## (001)-oriented C₃Ta₂Ti₂ surface (C2/m), 5.2 Å thin film
r2SCAN results
computed band gap: 0.00 eV

## (001)-oriented Mo₆NbTa₅ surface (Immm), 6.8 Å thin film
LDA results
computed band gap: 0.00 eV

## (100)-oriented CoCuPt₂ surface (I4/mmm), 3.8 Å thin film
r2SCAN results
mean distance to the nearest neighbour: 2.561 Å
distance between the film's outermost nuclei: 2.214 Å
shortest distance between two atoms: 2.544 Å

## Cu₃NiO₄ (Fmmm)
MACE-MPA-0 (machine-learned potential) results
shear modulus (Hill average): 31.35 GPa
Young's modulus (Hill average): 87.06 GPa
highest zone-centre vibration of the computed cell: 482.6 cm⁻¹
energy of mixing from CuO and NiO in the P42/mmc structure: -24.40 meV/atom
Poisson's ratio (Hill average): 0.388
longitudinal speed of sound in a polycrystal: 5.400 km/s

## LaZnAl (C2/m), neutral Zn-on-Al antisite, 24-atom cell
r2SCAN results
density of states within about 0.4 eV of the Fermi level: 0.475 states/eV per atom

## Co₃Cr, (0001)-oriented slab, around 8 Å in thickness
PBEsol+DMFT results
largest lasting moment of a d shell in the paramagnet: 1.301 μB
largest instantaneous moment of a d shell: 2.573 μB
mass enhancement of the quasiparticles: 1.887

## NiPd₂ (Immm)
PBEsol results
magnetic moment: 0.49 μB per atom

## COTi₂ (I4₁/amd), nitrogen-for-carbon substitution, site fraction 1/8
HSE06 results
density of states within about 0.4 eV of the Fermi level: 0.273 states/eV per atom

## copper(II) molybdate-III (P1̄)
BLYP results
remark: not the ground state
largest spin moment on one atom: 0.596 μB

## CuMg₂Sc₃ (P4/mmm)
MS0 results
density of states within about 0.4 eV of the Fermi level: 0.796 states/eV per atom

## (110)-oriented Al₂SSi surface (I4̄2d), 11.7 Å thin film
PBEsol results
surface energy: 0.78 J/m²

## ZrNi4Cu (F-43m), neutral Cu vacancy, 24-atom cell
HISS results
density of states within about 0.4 eV of the Fermi level: 0.437 states/eV per atom

## (101̄0)-oriented In₃La₃Rh₂ surface (P6̄2m), 6.6 Å thin film
vdW-DF-cx results
remark: doubtful: it includes the strain energy of another functional's geometry
surface energy: 1.21 J/m²

## CaAg4ZnGa2 (R-3m)
HSE06 results
computed band gap: 0.00 eV

## LaScNiP2 (P63mc), (10-10) surface, 3.5 Å film
r2SCAN results
computed band gap: 0.17 eV

## (001)-oriented AlCu₅Pt₄ surface (P1̄), 11.5 Å thin film
r2SCAN results
surface energy: 1.90 J/m²